r²SCAN on r²SCAN+rVV10 geometries gives the reaction Si-N + H2O → Si-OH + H-N of one molecule with one Si-N bond in amorphous SiBCN with 8 at.% H (Si28B24N54C8H10 model) (lowest located in a site search for this bond type) (remark: the same calculation in r2SCAN+rVV10 missed its lab check on reaction energies; the glass is a bond-switching model; this glass's gap and easiest reactions may be those of defects) an overall reaction energy from the free gas molecule and guest-free glass to the product (negative if downhill) of -3.02 eV.
optB88-vdW//rev-vdW-DF2 predicts that MoCl5(a) → MoCl4(a) + Cl(a) on the Mo(110) surface with a preadsorbed oxygen density of 6.2 atoms/nm² (surface cell area 1.12 nm²) (remark: the same calculation in rev-vdW-DF2 missed its lab check on clean surfaces' barriers; the saddle has no imaginary mode on a rigid slab; the layer rearranges into a higher form than its reference, and a lower one may exist) has a saddle-point energy with respect to the gaseous reactant of -5.09 eV.
PBEsol + Boltzmann transport predicts that theta-CuGa2 [P4/mmm] (remark: the same calculation in r2SCAN missed its lab check) has a phonon-limited electrical resistivity along a at 295 K of 6.29 μΩ·cm, a ρph along the c axis at 295 K of 8.50 μΩ·cm and a ρph,avg at 295 K (average over directions) of 6.89 μΩ·cm.
harmonic transition-state theory on optB88-vdW//rev-vdW-DF2 predicts that Si(CH3)2(OC(CF3)(CHC(CF3)(O)))* → Si(CH3)(OC(CF3)(CHC(CF3)(O)))* + CH3* on the Ir(111) surface (remark: the same calculation in rev-vdW-DF2 missed its lab check on barriers) has a log10 of the forward rate coefficient in s⁻¹ at 200 °C of 7.1, a log10 of the forward rate coefficient in s⁻¹ at 300 °C of 8.0, a log10 of the forward rate coefficient in s⁻¹ at 400 °C of 8.6 and a lg(k_rev/s⁻¹) at 300 °C, site-normalised, unit coverages of 4.6.
ωB97X-D3(BJ) gives gaseous Hf(O)H2⁻ (doublet, anion of: dihydridooxohafnium) a Hf–O distance of 1.776 Å, a Hf–H interatomic distance (central atom to ligand) of 1.954 Å, a ∠H–Hf–H of 111 deg and a H–Hf–O angle of 109 deg.
LDA predicts that wurtzite GaN alloyed with Zn and Nb at 33.3% and 16.7% of the cation sites, respectively (cell and ions relaxed to zero stress, single Ga24Zn16Nb8N48 SQS cell) (remark: not checked against measurements) has a cell length a of 3.228 Å and a lattice constant c of 5.153 Å.
ωB97M-V//ωB97X-D3(BJ) gives the gas-phase dissociative ionization e⁻ + SiHMe(OEt) → SiH(OEt) + CH3⁺ + 2 e⁻ (remark: not checked against measurements) a thermodynamic threshold energy at 0 K of 11.86 eV.
transition-state theory on HSE06-D3(BJ)//r²SCAN+rVV10 gives the etch step (*Ge)GeF3 + HF(g) + H2O(g) → *GeH + GeF4(g) + H2O(g) (HF breaking the last Ge-Ge back bond, with H2O as the proton's relay; once the site has reacted with 2 HF) on Si0.5Ge0.5(100)-(2×1), with one H on each dimer atom (1.22 nm² cell) (remark: r2SCAN+rVV10 missed its lab check on barriers; one random arrangement of the alloy) a base-10 logarithm of the forward rate constant in s⁻¹ at 25 °C, with the adsorbed state as the initial state of -25.3, a base-10 logarithm of the forward rate constant in s⁻¹ at 250 °C, with the adsorbed state as the initial state of -9.7 and a base-10 logarithm of the forward rate constant in s⁻¹ at 600 °C, with the adsorbed state as the initial state of -1.4.
LAK on r²SCAN geometries predicts that an O atom (bonded to 1 In and 2 Zn; 3.62 Å from the defect) at an O vacancy (charge +2; the missing O was bonded to 2 In, 1 Ga and 1 Zn; nearest metals Ga at 2.2 Å, In at 2.3 Å, In at 2.6 Å, Zn at 3.7 Å and Zn at 3.7 Å) in a-InGaZnO4 at a low density of 5.53 g/cm³ (remark: such values missed their lab check; a learned potential made the glass; includes a lasting rearrangement of the glass) has a C_Q(¹⁷O) of 6.00 MHz.
r²SCAN+rVV10//PBE0-D3(BJ) predicts that the gas-phase reaction MoO2Br → MoO2 + Br (remark: not checked against measurements) has a ΔH_298K of reaction of 393.3 kJ/mol.
r²SCAN gives an O atom (bonded to 2 Ga and 1 Zn; 2.72 Å from the defect) at interstitial H (charge -1; as H on metal; nearest metals Ga at 1.5 Å, Zn at 1.7 Å, Ga at 2.9 Å, Ga at 3.3 Å and Ga at 3.4 Å) in non-crystalline In–Ga–Zn oxide with [In]:[Ga]:[Zn] = 1:4:1 (remark: such values missed their lab check; a learned potential made the glass; usually not the lowest form at this charge) a C_Q(¹⁷O) of 5.44 MHz and an EFG tensor asymmetry of 0.31.
ωB97M-V//PBE0-D3(BJ) gives the gas-phase reaction SiMeCl3 + H2O → SiMeCl2(OH) + HCl a ΔH_298K for the reaction of -16.9 kJ/mol, a Gibbs free energy change of the reaction at 298 K and 1 bar of -18 kJ/mol, a Gibbs free energy change of the reaction at 500 K and 1 bar of -20 kJ/mol and a Gibbs free energy change of the reaction at 700 K and 1 bar of -21 kJ/mol.
RPBE//PBE0-D3(BJ) gives the gas-phase reaction cyclo[C(CH2CH3)(SiCl3)CHCHCHCH] → cyclo[C(CHCH3)CHCHCHCH] + SiHCl3 (remark: the same calculation in ωB97M-V missed its lab check on main-group barriers) a ΔH‡_298 (single step) of 273.6 kJ/mol.
transition-state theory with Eckart tunneling on ωB97M-V//ωB97X-D3(BJ) gives the vapor-phase oxidative addition (OA) step Co(CH2CHCH2)(CO)2 + HCl → CoH(CH2CHCH2)Cl(CO)2 (remark: this method missed its lab check on rates; may be far slower at low pressure) a log₁₀ of the second-order rate constant (cm³ molecule⁻¹ s⁻¹) in the infinite-pressure limit at 100 °C of -18.5, a log₁₀ of the second-order rate constant (cm³ molecule⁻¹ s⁻¹) in the infinite-pressure limit at 200 °C of -17.4, a log₁₀ of the second-order rate constant (cm³ molecule⁻¹ s⁻¹) in the infinite-pressure limit at 300 °C of -16.7 and a log₁₀ of the second-order rate constant (cm³ molecule⁻¹ s⁻¹) in the infinite-pressure limit at 400 °C of -16.1.
PBEsol gives VHfSi [P4/nmm] (r2SCAN-relaxed structure) a ρ₀λ product along a (constant mean free path approximation) of 13.3 ×10⁻¹⁶ Ω m², a ρ₀λ product along c (constant mean free path approximation) of 30.1 ×10⁻¹⁶ Ω m² and a resistivity times electron mean free path (same λ for all states, from the directional mean of the conductivity) of 16.4 ×10⁻¹⁶ Ω m².
HISS predicts that an O vacancy near the interface of amorphous HfO2 on amorphous InGaZn4O7 (2.7 Å into the amorphous InGaZn4O7 from interface 1, total charge +1, reaction: H in the O vacancy → the vacancy + H on a nearby anion) (remark: one path at one site in one model; the reactants have a lower arrangement; not checked against measurements) has a forward barrier height of 1.46 eV and a ΔE_rxn of 0.32 eV.
DD-PBE0 predicts that N_O in amorphous In-Ga-Zn-O (In:Ga:Zn = 2:1:2) (at an O position whose bonds measured 2.03 and 2.08 Å to Zn and 2.11 and 2.25 Å to In before the defect was created) (remark: a learned potential made the glass; not checked against measurements, and a related check on crystals missed; one site in one model) has a ΔE for filling V_O with ½N2 (q = 0 → -1, EF = E_CBM, negative if favorable) of 0.40 eV and a ΔE for filling V_O with ½N2 (q = +2 → -1, EF = E_CBM, negative if favorable) of 0.39 eV.
B2GP-PLYP-D3(BJ)//ωB97X-D3(BJ) gives the gas-phase ion-pair formation e⁻ + PH(OMe) → P(OMe)⁺ + H⁻ + e⁻ (remark: not checked against measurements) a thermodynamic threshold energy at 0 K of 10.39 eV.
transition-state theory on ωB97M-V//PBE0-D3(BJ) gives the gas-phase reaction PH2F → PH + HF (remark: not checked against measurements; the program warned about an electronic state; the products need a change of spin) a log10(k∞/s⁻¹) at 200 °C of -20.1, a log10(k∞/s⁻¹) at 300 °C of -14.2 and a log10(k∞/s⁻¹) at 400 °C of -9.9.
PBEsol predicts that scandium substituting for hafnium in monoclinic HfO2 (charge state -1) has an on-site spring constant k_min of scandium in the most compliant direction of 14.4 eV/Å², an intermediate principal on-site spring constant k_mid of scandium of 15.6 eV/Å² and an on-site force constant of Sc along the stiffest direction of 15.9 eV/Å².
rev-vdW-DF2 predicts that Ga in place of one Cu atom 3.5 Å below the Al-terminated θ-CuAl2(001) surface (remark: this method missed its lab check on pure metals) has a substitution energy E_sub with GaH3 gas minus 3/2 H2 as the Ga reservoir and solid Cu as the Cu reservoir of -0.68 eV.
optB88-vdW//rev-vdW-DF2 predicts that the reaction Pt(MeCp)(CH3)3(g) + H2(g) → Pt(s) + cyclo[C(CH2)CHCHCHCH](g) + 3 CH4(g) (remark: this method missed its lab check, putting depositions too far uphill) has a reaction energy without zero-point or thermal corrections of -1.98 eV, a Gibbs free energy change at 200 °C for gaseous reactants and products each at 1 bar of -3.19 eV, a Gibbs free energy change at 300 °C for gaseous reactants and products each at 1 bar of -3.44 eV and a Gibbs free energy change at 400 °C for gaseous reactants and products each at 1 bar of -3.68 eV.
r²SCAN gives a Ga atom (bonded to 4 O; 2.36 Å from the defect) at interstitial H (charge -1; as a hydroxyl; nearest metals Ga at 2.4 Å, Ga at 2.4 Å, Ga at 2.8 Å, Ga at 3.0 Å and Ga at 3.3 Å) in Ga2O3 in the amorphous phase (remark: such values missed their lab check; a learned potential made the glass; metals trap two of the electrons, and in HSE06 such forms are almost never as stable as charge +1; includes a lasting rearrangement of the glass) a quadrupole interaction constant C_Q of the ⁷¹Ga nucleus of -14.8 MHz and an EFG tensor asymmetry of 0.66.
transition-state theory on r²SCAN+rVV10 predicts that the reaction Hf(NEtMe)4 → Hf(NEtMe)3* + NEtMe* (Hf(NEtMe)4 = tetrakis(ethylmethylamido)hafnium) at a full inhibitor layer of aniline (bound by aniline → C6H6N* + ½ H2; 1.9 per nm²) on clean Ru(0001) (1.57 nm² periodic slab, gas held at 10 Pa) (remark: not checked against measurements; with estimated vibrations) has a log₁₀ of the Arrhenius prefactor for the surface reaction starting from the adsorbed state, in s⁻¹, at 250 °C of 9.7 and a log10 of the forward rate constant from the adsorbed state (s⁻¹) at 250 °C of -4.1.
PBEsol gives the band of the bend of CH bonded to two C and Hf (the 2nd highest in wavenumber of 6 such; one mode per cell) at the reacting site after the step O-H* + O-Hf(C5H5)(NMe2)2* → (O)2Hf(C5H5)(NMe2)* + HNMe2 (earlier: HfCp(NMe2)3 binds at O-H and loses NMe2 as HNMe2) on a-SiO2 terminated by OH at an areal density of 4.1 nm⁻² (cell area 1.5 nm²) (remark: such values missed their lab check in r2SCAN+rVV10; one small patch, and a learned potential made the glass; the product may have lower forms) a harmonic vibrational frequency of 1231 cm-1.
r²SCAN+rVV10 predicts that S-site Al in free-standing 1T-SnS2 single layer (remark: the same atoms are lower as another defect; such values missed their lab check) has a (0/1-) charge transition level above the VBM of 1.93 eV, a (0/1-) charge transition level below the CBM of 0.03 eV, a vacuum-referenced (0/-1) charge transition level of -5.19 eV, a (1-/2-) charge transition level above the VBM of 2.59 eV, a (1-/2-) charge transition level below the CBM of -0.63 eV and a vacuum-referenced (-1/-2) charge transition level of -4.53 eV.
r²SCAN predicts that an ordered alloy with Fe on 1 of 8 Ga sites in GaN [P63mc] (wurtzite structure, neutral Ga7FeN8 cell of symmetry P3m1, in tension along [0001], other stresses relaxed) has an E_strain at tensile strain ε = 1% of 1.1 meV per atom, an E_strain at tensile strain ε = 2.5% of 7.4 meV per atom, an E_strain at tensile strain ε = 5% of 29.3 meV per atom, an E_strain at tensile strain ε = 7.5% of 64.2 meV per atom, an E_strain at tensile strain ε = 10% of 110.6 meV per atom and an E_strain at tensile strain ε = 12.5% of 165.4 meV per atom.
HSE06 gives a Si dangling bond (backed by three N) near the interface of SiO2 on Si3N4 (2.0 Å into the amorphous Si3N4 from interface 1) (remark: one site in one model) a net spin magnetic moment in charge state 0 of 1 μ_B, a Si–N bond length, the shortest bond of the Si atom, in charge state 0 of 1.719 Å, an IAO partial charge on Si (charge state 0) of 1.12 e and a Hirshfeld spin on the main spin-bearing atom, Si, q = 0 of 0.65 μ_B.
rev-vdW-DF2//r²SCAN+rVV10 gives tricarbonyl(trimethylenemethane)ruthenium adsorbed on a full inhibitor layer of pyridine (bound by pyridine → C5H4N* + H*; 3.8 per nm²) on bare C54-TiSi2(001) (1.57 nm² cell) (remark: not checked against measurements; the slab has a lower form) a molecular E_ads, negative for exothermic adsorption of -0.58 eV.
ωB97M-V//ωB97X-D3(BJ) predicts that the gas-phase dissociative electron attachment e⁻ + Te(iPr) → Te⁻ + iPr (remark: not checked against measurements; a structure keeps a stray imaginary mode) has a thermodynamic threshold energy at 0 K of 0.15 eV.
RPBE//r²SCAN+rVV10 predicts that the reaction Hf* + 4 F* + 4 SiCl4(g) → Hf vacancy + HfCl4(g) + 4 SiFCl3(g) at a top Hf atom (originally bonded to 6 F) on glassy HfOF2 (1.39 nm² surface cell) (remark: r2SCAN+rVV10 missed its lab check on which materials etch; one site of one small amorphous model) has a ΔE_overall per atom removed of -0.18 eV.
transition-state theory on r²SCAN+rVV10 (no better than guessing on published processes) predicts that the initial uptake of MoO2Cl2 after the inhibitor (dimethylamino)trimethylsilane (100 Pa; a layer with a one-molecule gap in each cell wherever it stays) on bare Mo(110) versus amorphous HfO2 with 6.7 OH per nm² (precursor at 10 Pa) (remark: this method missed its lab check on sticking probabilities; first steps on ideal surfaces, not a film's selectivity; one patch of a glass that a learned potential made; this approach missed its lab check on selectivity; uptake on Mo(110) may be too high) has a log10 of the ratio of the uptake rate on Mo(110) to that on HfO2 at 250 °C of 0.0.